Formula & Space group & Functional & Result & expt. \\
\hline
BaPb3 & R-3m & r²SCAN+rVV10 & density 9.47 g cm⁻³; energy relative to competing phases -17 meV per atom; cohesive energy 3.39 eV/atom; density of states at the Fermi level 0.47 per eV per atom & density 9.62 g/cm³ (Mg3In type, single crystal, X-ray density, single-crystal X-ray diffraction) \\
BeCN2 & No. 92 & DFT-PBE & density 1.26 g cm⁻³; energy relative to competing phases 90 meV per atom; cohesive energy 5.91 eV/atom & - \\